Calculated properties

BEEF-vdW on rescaled rev-vdW-DF2 geometries run on Pd in place of one Si atom 1.4 Å below the Si-terminated NiSi2(111) surface (remark: the same calculation in rev-vdW-DF2 missed its lab check on pure metals) finished: Pd-for-Si substitution energy vs. solid palladium and silicon = -0.07 eV, ΔE_seg (this site minus the equivalent site at 4.6 Å depth) = 0.43 eV
binary-encounter-Bethe (BEB) theory on G0W0 levels//ωB97X-D3(BJ) run on gaseous BBr2, name: boron dibromide (remark: not checked against measurements) finished: electron kinetic energy at the ionisation cross-section peak (E_peak) = 62 eV
DD-r2SCAN run on Si, substitutional Se dopant neighboring a substitutional Ge dopant, total magnetic moment 1 μB for q = +1 and 0 μB for q = 0 (remark: such values missed their lab check) finished: vertical transition energy for radiative electron capture, initial charge state +1 = 0.25 eV, vertical electron photoionization energy of the defect in charge state 0 = 0.29 eV, vertical emission energy for radiative hole capture at charge state 0 = 0.86 eV, vertical absorption energy for exciting a valence band electron to the defect at charge +1 = 0.89 eV
optB88-vdW on rev-vdW-DF2 geometries run on bare Ta(110) surface, ordered monolayer of the alkyne C6H10 (R-C≡CH → RCC* + ½ H2, R = butyl), coverage 5.21 molecules nm⁻², 2 per surface cell (remark: not checked against measurements; noisy by about 0.05 eV) finished: work function of the bare surface = 4.99 eV
r2SCAN ΔSCF run on amorphous In-Zn oxide (In:Zn = 1:5), Zn atom (neighbours O at 1.93, 1.96 and 2.01 Å; H at 1.75 Å; nearest metal Zn at 2.85 Å; 1.75 Å from the defect) at an O vacancy holding one H (charge +1; as H on metal; the missing O was bonded to 2 In and 2 Zn; nearest metals Zn at 2.0 Å, Zn at 2.0 Å, In at 2.2 Å, In at 2.9 Å and Zn at 3.2 Å) (remark: not checked against measurements; a learned potential made the glass; without the cell's charged background, about 0.2 eV higher per unit of positive charge) finished: Zn 2p core-level binding energy shift relative to the Zn average in the defect-free film = 0.25 eV
HSE06 run on Ag substitutional at the Mo site of freestanding single-layer 2H-MoTe2 (remark: the spin is unsure; such sites, shapes and spins missed their lab check) finished: net spin polarization N_↑ − N_↓ in the +1 charge state = 4 μB, net spin polarization N_↑ − N_↓ in the 0 charge state = 5 μB
transition-state theory on r2SCAN+rVV10 run on SiOₓ (amorphous, x = 1.75, cell formula Si40O70), one He atom, at one cell's bottleneck, in a ring of 10 Si and 9 O atoms, centred 2.19 Å from the nearest atom of the undisturbed glass, closest contact He to O 2.36 Å (remark: not checked against measurements; the glass is a bond-switching model; uncertain by an order of magnitude or more; a real film may be far more permeable) finished: decadic logarithm of the gas permeability coefficient in mol·m⁻¹·s⁻¹·Pa⁻¹ for that cell at infinite dilution and 25 °C = -17.8, decadic logarithm of the gas permeability coefficient in mol·m⁻¹·s⁻¹·Pa⁻¹ for that cell at infinite dilution and 200 °C = -16.1, decadic logarithm of the gas permeability coefficient in mol·m⁻¹·s⁻¹·Pa⁻¹ for that cell at infinite dilution and 400 °C = -15.2, decadic logarithm of the gas permeability coefficient in mol·m⁻¹·s⁻¹·Pa⁻¹ for that cell at infinite dilution and 900 °C = -14.2
harmonic transition-state theory on optB88-vdW//rev-vdW-DF2 run on reaction Si3H8* → SiH3SiH2* + SiH3* on Si-terminated IrSi(011) (axes b < a < c) precovered with 5.1 F per nm², supercell area of 1.57 nm² (remark: the same calculation in rev-vdW-DF2 missed its lab check on clean surfaces' barriers; a bond is so stretched that an adsorbate may be little more than its pieces; the surface itself rearranges; only an estimate, as no saddle converged; further bonds break past the saddle) finished: log₁₀(k_−1/s⁻¹), reverse step, per site with θ = 1 for each reacting adsorbate, T = 300 °C = -10.7
r2SCAN run on SiC (space group F-43m, cubic), H_i at the 90° C-core Shockley partial, Burgers vector 1/6⟨112⟩, line along ⟨110⟩, glide plane (111), core structure: glide set, with the double-period reconstruction, one defect per 12.3 Å of line finished: d_min(H–X) in bulk, X = any neighboring atom, charge state +1 = 1.11 Å, Lowdin charge of H, bulk defect in charge state +1 = 0.27 e
PW6B95-D3(BJ)//ωB97X-D3(BJ) run on intermediate species formed as Pt(CH3O)F5 and CH3OH undergo gas-phase protonolysis to Pt(CH3O)2F4 and HF, triplet, whose only reacting bonds are the old Pt-F and the new H-F (remark: not checked against measurements; a species has a lower, rearranged form; strong spin-orbit coupling is left out) finished: H_rel (298 K, separated reactants as zero) = -31.8 kJ/mol
RPBE//r2SCAN+rVV10 run on ScF3(100) at its fivefold site, ligand transfer F* + Zn(CH3)2 → CH3* + ZnF(CH3), which hands CH3 to a top Sc atom (originally bonded to 5 F), 1.62 nm² cell (remark: r2SCAN+rVV10 missed its lab check on barriers; no saddle was found; the product has a lower form) finished: reaction barrier with respect to the adsorbed reactant = 1.79 eV, maximum energy climb along the path through desorption, from any state to a later one = 2.12 eV
RPBE on rescaled r2SCAN geometries run on single Cl atom inserted into amorphous TiN, in one cell, at the highest saddle of the easiest endless path, with nearby atoms Ti 2.23, Ti 2.39, Ti 2.46, Ti 2.54, N 2.55, Ti 2.66, Ti 2.76 Å away, without zero-point energy (remark: not checked against measurements; the glass itself settled at a site, which makes this unsure; a site's energy may be too low, if the glass itself settled; a most stable site has a host atom moved to another place, and a lower one may have been missed; one hop may have a higher saddle; the chain of hops may not join up in DFT; for H in metallic glasses such barriers are mostly above the measured ones; a learned potential made the glass) finished: Ea for diffusion = 4.30 eV
r2SCAN+rVV10 run on a single W adatom on one layer of pseudomorphic Ru on Cu(111) (remark: this method missed its lab check on metal adatoms; the adatom is metastable, as it's lower once it enters or rearranges the surface; the adatom is partly embedded, or the surface buckles under it; the slab's magnetism may be an artefact; the added element's arrangement is assumed) finished: atomic adsorption energy with respect to the isolated atom (negative means binding) = -8.137 eV
PBE0-D3(BJ)//ωB97X-D3(BJ) run on the gas-phase dissociative ionization e⁻ + NbF5(PMe3) → NbF5 + PMe3⁺ + 2 e⁻ (remark: not checked against measurements) finished: thermodynamic threshold (T = 0 K) = 8.75 eV
HSE06 on r2SCAN geometries run on amorphous In-Ga oxide (In:Ga = 1:5), O atom (bonded to 3 Ga; 3.38 Å from the defect) at interstitial H (charge -1; as a hydroxyl; nearest metals Ga at 2.3 Å, Ga at 2.5 Å, Ga at 2.6 Å, Ga at 2.7 Å and Ga at 2.7 Å) (remark: such values missed their lab check; a learned potential made the glass; metals trap two of the electrons, and in HSE06 such forms are almost never as stable as charge +1; includes a lasting rearrangement of the glass) finished: ¹⁷O C_Q = 6.11 MHz
RPBE//rev-vdW-DF2 run on surface step SiH3CH3* → SiH2CH3* + H* on the Ni termination of δ-Ni2Si(100) (cell axes b < a < c) covered beforehand with 2.9 PF3 per nm², supercell area of 1.05 nm² (remark: not checked against measurements; it may split as it lands; the layer rearranges into a higher form than its reference, and a lower one may exist) finished: ΔE of reaction with adsorbates at infinite separation = -0.20 eV
HSE06 on r2SCAN+rVV10 geometries run on isolated slab with 8 metal-atom layers built from bulk ferroelectric Pca21 HfO2 in the (101) orientation, polar c axis, 1 O adsorbed as peroxide per 36 Å² cell on each surface (remark: not checked against measurements; it may have no barrier to the lower form; only metastable; the k-mesh can miss a band edge) finished: bulk-based EA of the positively polarized surface = 0.76 eV
r2SCAN+rVV10 run on amorphous Al2SiO5, one Kr atom, at one cell's lowest site, centred 2.55 Å from the nearest atom of the undisturbed glass, closest contact Kr to O 2.76 Å, at rest (remark: a learned potential made the glass; bonds of the glass change; counted from a lower form of the glass) finished: q_Bader(Kr) = 0.00 e, maximum atomic displacement of the glass = 1.53 Å, energy cost of deforming the glass = 0.30 eV
RPBE on r2SCAN geometries run on single interstitial Mo atom in a-Ta50Si20N30, initial guess: largest voids, structure relaxed, mean across sites (remark: not checked against measurements; a learned potential made the glass; the glass settled further at some sites; an estimate, as the glass settled further at some sites) finished: insertion energy relative to bulk Mo = 0.30 eV
G0W0@ωB97X-D3(BJ)//ωB97X-D3(BJ) run on gaseous SiMe2(NHMe), name: dimethyl(methylamido)silicon (remark: not checked against measurements) finished: binding energy of the occupied level numbered 13 from the HOMO, degenerate sets counted once = 21.7 eV, binding energy of the occupied level numbered 14 from the HOMO, degenerate sets counted once = 22.1 eV, binding energy of the occupied level numbered 15 from the HOMO, degenerate sets counted once = 22.6 eV, binding energy of the occupied level numbered 16 from the HOMO, degenerate sets counted once = 27.2 eV
r2SCAN+rVV10 run on WSi2(110)/wz-Al0.86B0.14N(0001)/WSi2(110) stack in short circuit, 8 cation planes thick, ordered alloy with zigzag chains of the rarer cation, tetragonal WSi2 strained to fit the film, single domain, planes counted from the interface that the polarization points away from (remark: not checked against measurements; an interface reacted) finished: out-of-plane polar shift between the cation and anion sublattices at cation layer 7 = 0.55 Å, out-of-plane polar shift between the cation and anion sublattices at cation layer 8 = 0.57 Å
LAK on r2SCAN geometries run on amorphous In-Ga oxide (In:Ga = 1:1), In atom (bonded to 5 O; 3.51 Å from the defect) at interstitial H (charge -1; as a hydroxyl; nearest metals Ga at 2.3 Å, Ga at 2.6 Å, In at 2.6 Å, In at 2.9 Å and Ga at 3.1 Å) (remark: such values missed their lab check, which had only other elements; a learned potential made the glass; metals trap two of the electrons, and in HSE06 such forms are almost never as stable as charge +1; includes a lasting rearrangement of the glass) finished: C_Q(¹¹⁵In) = 265 MHz
HSE06 run on Al on Ga's site with added H near the interface of amorphous SiO2 on β-Ga2O3(-201), β-Ga2O3, d = 2.5 Å from interface 1 (remark: one site in one model; not checked against measurements) finished: H binding energy at fixed charge state q = +1 (free-atom reference, positive = bound) = 4.76 eV, binding energy (positive if bound) relative to a free H atom (Fermi level at mid-gap of β-Ga2O3) = 3.48 eV, binding energy (positive if bound) relative to a free H atom (Fermi level at the CBM of β-Ga2O3) = 1.38 eV
r2SCAN+rVV10 run on a-ZrF4, reaction Zr* + 4 F* + Ga(NMe2)3(g) → Zr vacancy + ZrF3(NMe2)(g) + GaF(NMe2)2(g) at a top Zr atom (originally bonded to 6 F), 1.39 nm² supercell (remark: this method missed its lab check on which materials etch; one site of one small amorphous model) finished: overall reaction energy per atom removed = 3.37 eV
RPBE//rev-vdW-DF2 run on CH3NH2* → CH3* + NH2* on Si-terminated Mo5Si3(110) (remark: only an estimate, as no saddle converged) finished: activation energy from the adsorbed reactant = 1.42 eV, TS energy vs. gas-phase reactant = 1.01 eV
HSE06 run on wurtzite AlN (space group P63mc), Sc on Al's site next to a vacancy of N, charge -2, spin 1/2, about C1 symmetry, nucleus: Al with 4 N at 1.85 to 1.90 Å, 5.28 Å from the atom with the most spin (remark: the isotropic part lacks core polarization) finished: aluminum-27 A-tensor principal value closest to zero = 24.3 MHz, intermediate-magnitude principal component of A(²⁷Al) = 24.4 MHz, aluminum-27 A-tensor principal value with the largest magnitude = 28.8 MHz
PBEsol on HSE06 geometries run on wurtzite GaN (space group P63mc), Cd on Ga's site next to a vacancy of N, charge +1, spin 1/2, about Cs symmetry, nucleus: Ga with 4 N at 1.89 to 1.96 Å, 3.18 Å from the atom with the most spin (remark: this charge is never the stable one; rough, as it's sensitive to the k-mesh; the isotropic part lacks core polarization) finished: ⁶⁹Ga isotropic hyperfine coupling = 17.6 MHz, dipolar hyperfine coupling T(⁶⁹Ga) (A∥ = A_iso + 2T) = 1.00 MHz
r2SCAN on HSE06 geometries run on ZrSiO4 (space group I41/amd, tetragonal), vacant O site neighboring Al substituting for Si, charge 0, spin 1/2, about Cs symmetry, nucleus: Zr with 8 O at 2.12 to 2.28 Å, 3.63 Å from the atom with the most spin (remark: the isotropic part lacks core polarization; in a test radical the isotropic part was over 25% off the all-electron value) finished: ⁹¹Zr anisotropic hyperfine coupling constant b (A∥ = a + 2b) = -1.60 MHz
r2SCAN run on C (space group Fd-3m, cubic), substitutional Zn dopant, charge-neutral, N↑ − N↓ = 2 (remark: rough, as its spin state depends on the k-points) finished: distance between Zn and its nearest C neighbour = 1.76 Å, radial force constant of the shortest Zn–C pair = 26.9 eV/Å², interatomic distance r between Zn and its 2nd–4th closest C atoms = 1.82 Å, bond-stretching force constant between zinc and each of its 2nd to 4th closest carbon atoms = 14.7 eV/Å²
r2SCAN run on amorphous Ga-Zn-O with Ga:Zn = 1:5, O atom (bonded to 1 Ga and 3 Zn; to 1 Ga and 2 Zn without the defect; 2.74 Å from the defect) at an O vacancy holding two H (charge 0; as two H on metals; the missing O was bonded to 1 Ga and 3 Zn; nearest metals Ga at 1.6 Å, Zn at 2.1 Å, Zn at 2.2 Å, Zn at 3.0 Å and Zn at 3.5 Å) (remark: such values missed their lab check; a learned potential made the glass; includes a lasting rearrangement of the glass) finished: ¹⁷O C_Q = -1.13 MHz, electric field gradient asymmetry parameter = 0.63
optB88-vdW//rev-vdW-DF2 run on the reaction MoO2Br2* → MoO2Br* + Br* on Mo(110) precovered with 14.3 Zn per nm², 1.12 nm² cell (remark: the same calculation in rev-vdW-DF2 missed its lab check on clean surfaces' barriers) finished: activation energy from the adsorbed reactant = 0.03 eV, TS energy vs. gas-phase reactant = -1.42 eV, difference in gas-referenced transition-state energy between the covered and clean surfaces (covered − clean) = 3.70 eV
rev-vdW-DF2//r2SCAN+rVV10 run on W(110) with 0.9 F per nm² on its terrace, etch step *WF5 + *F → WF6(g) (the W is an adatom, and takes F from the terrace), 1.13 nm² cell (remark: not checked against measurements; a higher saddle may lie on the way; its electronic state is in doubt; the initial surface has a lower form; the path was followed in a higher electronic state; the saddle may be that of another motion) finished: activation energy barrier = 1.90 eV